Simulation summary

According to DFT (r2SCAN), interfacial B at coincident Ru(0001)/TiN(001) (lowest-energy site, one solute atom per 1.01 nm², 16:11 surface unit cell match, twist angle 4.3°, TiN strain 3.1% and -0.2%) (remark: an idealized interface, with no sites tried inside the TiN) has a d_min(B-N) at the B solute of 1.40 Å, an atoms-in-molecules (AIM) charge of the B solute atom of 0.67 e and a volume of the Voronoi polyhedron around the B solute of 8.8 Å^3.
At the DFT (r2SCAN) level, boron interstitial at the coincident-site interface joining the tetragonal polymorph of WSi2(110) to the N-terminated TiN(111) face (lowest-energy site, one solute atom per 0.71 nm², 4:9 surface unit cell match, twist angle 0.2°, TiN strain 1.2% and 0.4%) (remark: an idealized interface, with no sites tried inside the TiN) shows a d_min(B-N) at the B solute of 1.52 Å, a d_min(B-Si) at the B solute of 2.03 Å, an atoms-in-molecules (AIM) charge of the B solute atom of -0.54 e and a volume of the Voronoi polyhedron around the B solute of 9.8 Å^3.